DFT results

According to SCAN, AlYS₃ (No. 167) (at 2.5 GPa) (remark: doubtful: it includes the strain energy of another functional's geometry) has an enthalpy relative to the Pm3̄m phase of -357.2 meV/atom.
According to DFT-PBEsol, cubic perovskite SnPbO₃ (at 4 GPa, started as Pmmm) has an enthalpy relative to the Pm3̄m phase of 0.00 meV/atom.
At the PET-OMat-S (machine-learned potential) level, NbSrO₃ (No. 140) (at 5 GPa) shows an enthalpy relative to the Pm3̄m phase of -10.24 meV/atom.
According to DFT (r2SCAN), CsHgBr3 (I4/mcm) (at 0.5 GPa) (remark: doubtful: it includes the strain energy of another functional's geometry) has an enthalpy relative to the Pm3̄m phase of -0.70 meV/atom.
At the DFT (LDA) level, diamond cubic Sn (at 0.5 GPa) (remark: doubtful) shows an enthalpy relative to the Pm3̄m phase of -10.86 meV/atom.
According to DFT (r2SCAN), cubic perovskite HfPbO₃ (at 4 GPa, started as Pmmm) (remark: doubtful: it includes the strain energy of another functional's geometry) has an enthalpy relative to the Pm3̄m phase of -0.01 meV/atom.
According to MACE-MPA-0 (machine-learned potential), L12 PdFe₃ (at 3 GPa, started as P4/mmm) has an enthalpy relative to the Pm3̄m phase of -0.01 meV/atom.
At the AM05 level, Te (No. 152) (at 4 GPa) (remark: doubtful) shows an enthalpy relative to the Pm3̄m phase of -15.14 meV/atom.